First-principles data

Within r²SCAN+rVV10, SrZrO3 [Pnma] is found to have an electrons' distance to the next band at their edge of 0.07 eV, a holes' least distance to the next band, among the states near their edge of 0.00 eV, a hole mass in the lightest direction of 3.57 mₑ, a hole mass in the heaviest direction of 4.79 mₑ, a distance from the holes' edge to the other spin's of 0.00 eV and a holes' distance to the next band at their edge of 0.12 eV.
BaSc2S4 [Pnma] was studied in DFT (r2SCAN), where its electrons' distance to the next band at their edge equals 0.53 eV, its holes' least distance to the next band, among the states near their edge equals 0.02 eV, its hole mass in the lightest direction equals 0.43 mₑ, its hole mass in the heaviest direction equals 1.98 mₑ, its distance from the holes' edge to the other spin's equals 0.00 eV and its holes' distance to the next band at their edge equals 0.10 eV.
silver aluminium telluride [I-42d] was studied in r²SCAN+rVV10, where its electrons' distance to the next band at their edge equals 0.49 eV, its holes' least distance to the next band, among the states near their edge equals 0.12 eV, its hole mass in the lightest direction equals 0.41 mₑ, its hole mass in the heaviest direction equals 0.70 mₑ, its distance from the holes' edge to the other spin's equals 0.00 eV and its holes' distance to the next band at their edge equals 0.19 eV.
aluminum monoselenide [R3m] was studied in DFT (r2SCAN), where its electrons' distance to the next band at their edge equals 1.38 eV, its holes' least distance to the next band, among the states near their edge equals 1.26 eV, its hole mass in the lightest direction equals 0.27 mₑ, its hole mass in the heaviest direction equals 4.17 mₑ, its distance from the holes' edge to the other spin's equals 0.00 eV and its holes' distance to the next band at their edge equals 1.40 eV.
Within r²SCAN+rVV10, BaSbO2Cl [Cmcm] is found to have an electrons' distance to the next band at their edge of 1.19 eV, a holes' least distance to the next band, among the states near their edge of 1.16 eV, a hole mass in the lightest direction of 1.83 mₑ, a hole mass in the heaviest direction of 19.44 mₑ, a distance from the holes' edge to the other spin's of 0.00 eV and a holes' distance to the next band at their edge of 1.23 eV.
CdZn2O3 [Cc] was studied in r²SCAN+rVV10, where its electrons' distance to the next band at their edge equals 4.71 eV, its holes' least distance to the next band, among the states near their edge equals 0.00 eV, its hole mass in the lightest direction equals 1.31 mₑ, its hole mass in the heaviest direction equals 2.14 mₑ, its distance from the holes' edge to the other spin's equals 0.00 eV and its holes' distance to the next band at their edge equals 0.02 eV.
Within r²SCAN+rVV10, BaYCuTe3 [Cmcm] is found to have an electrons' distance to the next band at their edge of 0.67 eV, a holes' least distance to the next band, among the states near their edge of 0.01 eV, a hole mass in the lightest direction of 0.28 mₑ, a hole mass in the heaviest direction of 0.85 mₑ, a distance from the holes' edge to the other spin's of 0.00 eV and a holes' distance to the next band at their edge of 0.07 eV.
Within r²SCAN+rVV10, M'-yttrium tantalate is found to have an electrons' distance to the next band at their edge of 0.53 eV, a holes' least distance to the next band, among the states near their edge of 0.11 eV, a hole mass in the lightest direction of 1.33 mₑ, a hole mass in the heaviest direction of 4.52 mₑ, a distance from the holes' edge to the other spin's of 0.00 eV and a holes' distance to the next band at their edge of 0.17 eV.
CaIrO3-type aluminium oxide was studied in r²SCAN+rVV10, where its electrons' distance to the next band at their edge equals 2.15 eV, its holes' least distance to the next band, among the states near their edge equals 0.66 eV, its hole mass in the lightest direction equals 0.48 mₑ, its hole mass in the heaviest direction equals 5.83 mₑ, its distance from the holes' edge to the other spin's equals 0.00 eV and its holes' distance to the next band at their edge equals 0.82 eV.
Within r²SCAN+rVV10, Sr3Ga2O6 [P21] is found to have an electrons' distance to the next band at their edge of 1.87 eV, a holes' least distance to the next band, among the states near their edge of 0.00 eV, a hole mass in the lightest direction of 7.97 mₑ, a distance from the holes' edge to the other spin's of 0.00 eV and a holes' distance to the next band at their edge of 0.12 eV.
Ga2GeSe [I-42d] was studied in DFT (r2SCAN), where its electrons' distance to the next band at their edge equals 1.01 eV, its holes' least distance to the next band, among the states near their edge equals 0.00 eV, its hole mass in the lightest direction equals 0.49 mₑ, its hole mass in the heaviest direction equals 0.58 mₑ, its distance from the holes' edge to the other spin's equals 0.00 eV and its holes' distance to the next band at their edge equals 0.01 eV.
BaZn2O3 [Cmc21] was studied in r²SCAN+rVV10, where its electrons' distance to the next band at their edge equals 1.46 eV, its holes' least distance to the next band, among the states near their edge equals 0.00 eV, its hole mass in the lightest direction equals 1.72 mₑ, its hole mass in the heaviest direction equals 5.05 mₑ, its distance from the holes' edge to the other spin's equals 0.00 eV and its holes' distance to the next band at their edge equals 0.01 eV.
Mg3ZnS4 [P-43m] was studied in DFT (r2SCAN), where its electrons' distance to the next band at their edge equals 0.58 eV, its holes' least distance to the next band, among the states near their edge equals 0.00 eV, its hole mass in the lightest direction equals 1.37 mₑ, its hole mass in the heaviest direction equals 1.37 mₑ, its distance from the holes' edge to the other spin's equals 0.00 eV and its holes' distance to the next band at their edge equals 0.00 eV.
Within r²SCAN+rVV10, Ba2CdSe3 [Pnma] is found to have an electrons' distance to the next band at their edge of 0.15 eV, a holes' least distance to the next band, among the states near their edge of 0.00 eV, a hole mass in the lightest direction of 0.75 mₑ, a hole mass in the heaviest direction of 3.04 mₑ, a distance from the holes' edge to the other spin's of 0.00 eV and a holes' distance to the next band at their edge of 0.06 eV.
Cs2SiS3 [C2/m] was studied in DFT (r2SCAN), where its electrons' distance to the next band at their edge equals 0.52 eV, its holes' least distance to the next band, among the states near their edge equals 0.00 eV, its hole mass in the lightest direction equals 5.09 mₑ, its hole mass in the heaviest direction equals 28.21 mₑ, its distance from the holes' edge to the other spin's equals 0.00 eV and its holes' distance to the next band at their edge equals 0.18 eV.
LiScS2 [R-3m] was studied in r²SCAN+rVV10, where its electrons' distance to the next band at their edge equals 2.13 eV, its holes' least distance to the next band, among the states near their edge equals 0.00 eV, its hole mass in the lightest direction equals 0.66 mₑ, its hole mass in the heaviest direction equals 1.17 mₑ, its distance from the holes' edge to the other spin's equals 0.00 eV and its holes' distance to the next band at their edge equals 0.00 eV.
ZrNbO4F [P2221] was studied in r²SCAN+rVV10, where its electrons' distance to the next band at their edge equals 0.13 eV, its holes' least distance to the next band, among the states near their edge equals 0.00 eV, its hole mass in the lightest direction equals 1.40 mₑ, its hole mass in the heaviest direction equals 6.56 mₑ, its distance from the holes' edge to the other spin's equals 0.00 eV and its holes' distance to the next band at their edge equals 0.06 eV.
melilite-type Ca2ZnSi2O7 was studied in r²SCAN+rVV10, where its electrons' distance to the next band at their edge equals 1.71 eV, its holes' least distance to the next band, among the states near their edge equals 0.00 eV, its hole mass in the lightest direction equals 2.18 mₑ, its hole mass in the heaviest direction equals 6.52 mₑ, its distance from the holes' edge to the other spin's equals 0.00 eV and its holes' distance to the next band at their edge equals 0.20 eV.
Within r²SCAN+rVV10, zincblende magnesium selenide is found to have an electrons' distance to the next band at their edge of 4.47 eV, a holes' least distance to the next band, among the states near their edge of 0.00 eV, a hole mass in the lightest direction of 1.29 mₑ, a hole mass in the heaviest direction of 1.29 mₑ, a distance from the holes' edge to the other spin's of 0.00 eV and a holes' distance to the next band at their edge of 0.00 eV.
Within DFT (r2SCAN), CaB2C6 [Amm2] is found to have an electrons' distance to the next band at their edge of 2.65 eV, a holes' least distance to the next band, among the states near their edge of 2.94 eV, a hole mass in the lightest direction of 0.12 mₑ, a hole mass in the heaviest direction of 2.78 mₑ and a distance from the holes' edge to the other spin's of 0.00 eV.
potassium sodium hexafluorosilicate [Pnma] was studied in r²SCAN+rVV10, where its electrons' distance to the next band at their edge equals 2.10 eV, its holes' least distance to the next band, among the states near their edge equals 0.00 eV, its hole mass in the lightest direction equals 3.36 mₑ, its distance from the holes' edge to the other spin's equals 0.00 eV and its holes' distance to the next band at their edge equals 0.03 eV.
Within r²SCAN+rVV10, ZnSe [P63mc] is found to have an electrons' distance to the next band at their edge of 0.91 eV, a holes' least distance to the next band, among the states near their edge of 0.00 eV, a hole mass in the lightest direction of 0.92 mₑ, a hole mass in the heaviest direction of 1.14 mₑ, a distance from the holes' edge to the other spin's of 0.00 eV and a holes' distance to the next band at their edge of 0.00 eV. Measurements on ZnSe (phase not stated) find a hole mass of 0.6 m_e (300 K, zincblende and wurtzite not distinguished).
Nd4O4S3 [Amm2] was studied in r²SCAN+rVV10, where its electrons' distance to the next band at their edge equals 1.17 eV, its holes' least distance to the next band, among the states near their edge equals 0.31 eV, its hole mass in the lightest direction equals 0.58 mₑ, its hole mass in the heaviest direction equals 3.01 mₑ, its distance from the holes' edge to the other spin's equals 0.00 eV and its holes' distance to the next band at their edge equals 0.44 eV.
ordered Mg0.5Zn0.5S [P-4m2] was studied in DFT (r2SCAN), where its electrons' distance to the next band at their edge equals 0.72 eV, its holes' least distance to the next band, among the states near their edge equals 0.00 eV, its hole mass in the lightest direction equals 1.08 mₑ, its hole mass in the heaviest direction equals 1.26 mₑ, its distance from the holes' edge to the other spin's equals 0.00 eV and its holes' distance to the next band at their edge equals 0.00 eV.